Simulation summary

Task: estimate the r2SCAN+U+rVV10 result for V<sub>8</sub>MgO<sub>20</sub> [Pm].
Answer: net magnetic moment of the monolayer 2 μB per formula unit, layer thickness between outermost atomic planes 10.17 Å, center-to-center distance between adjacent layers in the bulk 10.16 Å and closest atomic contact between neighboring layers 2.53 Å

Q: What does r2SCAN+rVV10 give for VTe<sub>4</sub> [P4/nbm]?
A: The net magnetic moment of the monolayer is 1.31 μB per formula unit, the layer thickness between outermost atomic planes is 3.31 Å, the layer strain upon isolation from the bulk is -0.2 %, the center-to-center distance between adjacent layers in the bulk is 7.19 Å and the closest atomic contact between neighboring layers is 4.20 Å.

Task: estimate the r2SCAN+rVV10 result for CuB2C8N8 [C2/m].
Answer: net magnetic moment of the monolayer 1 μB per formula unit, layer thickness between outermost atomic planes 9.83 Å, center-to-center distance between adjacent layers in the bulk 5.88 Å and closest atomic contact between neighboring layers 2.97 Å

Q: What does r2SCAN+U+rVV10 give for FeCl<sub>2</sub> [C2/m]?
A: The net magnetic moment of the monolayer is 4 μB per formula unit, the layer thickness between outermost atomic planes is 2.77 Å, the layer strain upon isolation from the bulk is 0.0 %, the center-to-center distance between adjacent layers in the bulk is 5.82 Å and the closest atomic contact between neighboring layers is 3.68 Å.

Task: estimate the r2SCAN+rVV10 result for NbZr<sub>3</sub>S<sub>8</sub> [R-3m].
Answer: net magnetic moment of the monolayer 0.99 μB per formula unit, layer thickness between outermost atomic planes 2.95 Å, layer strain upon isolation from the bulk 0.0 %, center-to-center distance between adjacent layers in the bulk 5.97 Å and closest atomic contact between neighboring layers 3.65 Å

Task: estimate the r2SCAN+rVV10 result for TaNb3Se8 [R-3m].
Answer: net magnetic moment of the monolayer 1.69 μB per formula unit, layer thickness between outermost atomic planes 3.29 Å, center-to-center distance between adjacent layers in the bulk 6.45 Å and closest atomic contact between neighboring layers 3.73 Å

Q: What does r2SCAN+rVV10 give for C<sub>22</sub>H<sub>18</sub>CoN<sub>2</sub>O<sub>10</sub> [P-1]?
A: The net magnetic moment of the monolayer is 3 μB per formula unit, the layer thickness between outermost atomic planes is 5.07 Å, the center-to-center distance between adjacent layers in the bulk is 3.09 Å and the closest atomic contact between neighboring layers is 1.54 Å.

Q: What does r2SCAN+rVV10 give for NpBr<sub>2</sub>F [R3m]?
A: The net magnetic moment of the monolayer is 4 μB per formula unit, the layer thickness between outermost atomic planes is 3.90 Å, the layer strain upon isolation from the bulk is 0.0 %, the center-to-center distance between adjacent layers in the bulk is 6.97 Å and the closest atomic contact between neighboring layers is 3.90 Å.

Q: What does r2SCAN+rVV10 give for EuCaI<sub>4</sub> [P2/m]?
A: The net magnetic moment of the monolayer is 7 μB per formula unit, the layer thickness between outermost atomic planes is 3.63 Å, the layer strain upon isolation from the bulk is 0.0 %, the center-to-center distance between adjacent layers in the bulk is 7.01 Å and the closest atomic contact between neighboring layers is 4.22 Å.

Q: What does r2SCAN+rVV10 give for RhPtS<sub>4</sub> [C2/m]?
A: The net magnetic moment of the monolayer is 1 μB per formula unit, the layer thickness between outermost atomic planes is 2.52 Å, the layer strain upon isolation from the bulk is -1.3 %, the center-to-center distance between adjacent layers in the bulk is 4.77 Å and the closest atomic contact between neighboring layers is 3.10 Å.

Q: What does r2SCAN+rVV10 give for VTeSe [C2/m]?
A: The net magnetic moment of the monolayer is 1.37 μB per formula unit, the layer thickness between outermost atomic planes is 3.28 Å, the center-to-center distance between adjacent layers in the bulk is 6.52 Å and the closest atomic contact between neighboring layers is 3.87 Å.

Q: What does r2SCAN+rVV10 give for MnCoNiS<sub>3</sub> [P2<sub>1</sub>/m]?
A: The net magnetic moment of the monolayer is 0.30 μB per formula unit, the layer thickness between outermost atomic planes is 3.03 Å, the center-to-center distance between adjacent layers in the bulk is 5.68 Å and the closest atomic contact between neighboring layers is 3.46 Å.

Q: What does r2SCAN+rVV10 give for IrPt<sub>2</sub>Se<sub>6</sub> [C2/m]?
A: The net magnetic moment of the monolayer is 0.93 μB per formula unit, the layer thickness between outermost atomic planes is 2.71 Å, the center-to-center distance between adjacent layers in the bulk is 5.53 Å and the closest atomic contact between neighboring layers is 3.54 Å.

Task: estimate the r2SCAN+rVV10 result for Pt<sub>3</sub>MnTe<sub>8</sub> [R-3m].
Answer: net magnetic moment of the monolayer 3 μB per formula unit, layer thickness between outermost atomic planes 2.89 Å, layer strain upon isolation from the bulk -0.5 %, center-to-center distance between adjacent layers in the bulk 6.04 Å and closest atomic contact between neighboring layers 3.87 Å

Task: estimate the r2SCAN+rVV10 result for Cr<sub>3</sub>PdTe<sub>8</sub> [R-3m].
Answer: net magnetic moment of the monolayer 8.09 μB per formula unit, layer thickness between outermost atomic planes 3.34 Å, layer strain upon isolation from the bulk -2.7 %, center-to-center distance between adjacent layers in the bulk 6.37 Å and closest atomic contact between neighboring layers 3.91 Å

Task: estimate the r2SCAN+rVV10 result for MnTaS4 [Pmn21].
Answer: net magnetic moment of the monolayer 2.93 μB per formula unit, layer thickness between outermost atomic planes 3.16 Å, layer strain upon isolation from the bulk 0.0 %, center-to-center distance between adjacent layers in the bulk 5.86 Å and closest atomic contact between neighboring layers 3.40 Å

Q: What does r2SCAN+U+rVV10 give for TiBr<sub>3</sub> [P-1]?
A: The net magnetic moment of the monolayer is 1 μB per formula unit, the layer thickness between outermost atomic planes is 2.98 Å, the center-to-center distance between adjacent layers in the bulk is 6.18 Å and the closest atomic contact between neighboring layers is 3.83 Å.

Task: estimate the r2SCAN+rVV10 result for InZn<sub>2</sub>F<sub>8</sub> [P-1].
Answer: net magnetic moment of the monolayer 1 μB per formula unit, layer thickness between outermost atomic planes 4.32 Å, center-to-center distance between adjacent layers in the bulk 4.33 Å and closest atomic contact between neighboring layers 2.73 Å

Q: What does r2SCAN+U+rVV10 give for CrO(PO4) [P4/n]?
A: The net magnetic moment of the monolayer is 1 μB per formula unit, the layer thickness between outermost atomic planes is 5.84 Å, the layer strain upon isolation from the bulk is -1.6 %, the center-to-center distance between adjacent layers in the bulk is 4.44 Å and the closest atomic contact between neighboring layers is 2.86 Å.

Q: What does r2SCAN+rVV10 give for GdBrF2 [R-3m]?
A: The net magnetic moment of the monolayer is 7 μB per formula unit, the layer thickness between outermost atomic planes is 7.33 Å, the layer strain upon isolation from the bulk is 0.0 %, the center-to-center distance between adjacent layers in the bulk is 10.46 Å and the closest atomic contact between neighboring layers is 3.89 Å.

Task: estimate the r2SCAN+rVV10 result for TcCl3 [C2/m].
Answer: net magnetic moment of the monolayer 1 μB per formula unit, layer thickness between outermost atomic planes 3.20 Å, layer strain upon isolation from the bulk 0.0 %, center-to-center distance between adjacent layers in the bulk 5.91 Å and closest atomic contact between neighboring layers 3.47 Å

Q: What does r2SCAN+rVV10 give for TaTe<sub>2</sub> [P6<sub>3</sub>/mmc]?
A: The net magnetic moment of the monolayer is 0.88 μB per formula unit, the layer thickness between outermost atomic planes is 3.65 Å, the layer strain upon isolation from the bulk is -0.2 %, the center-to-center distance between adjacent layers in the bulk is 7.01 Å and the closest atomic contact between neighboring layers is 4.00 Å.

Q: What does r2SCAN+rVV10 give for GaCa<sub>4</sub>N [Cmcm]?
A: The net magnetic moment of the monolayer is 0.16 μB per formula unit, the layer thickness between outermost atomic planes is 6.51 Å, the center-to-center distance between adjacent layers in the bulk is 9.05 Å and the closest atomic contact between neighboring layers is 3.55 Å.

Q: What does r2SCAN+U+rVV10 give for MnAg<sub>3</sub>Br<sub>8</sub> [C2/m]?
A: The net magnetic moment of the monolayer is 4 μB per formula unit, the layer thickness between outermost atomic planes is 3.19 Å, the layer strain upon isolation from the bulk is -0.3 %, the center-to-center distance between adjacent layers in the bulk is 6.03 Å and the closest atomic contact between neighboring layers is 3.47 Å.